FeNi$_{12}$Sn$_{3}$ (space group No. 123) by r2SCAN -> states at the Fermi level 0.45 per eV per atom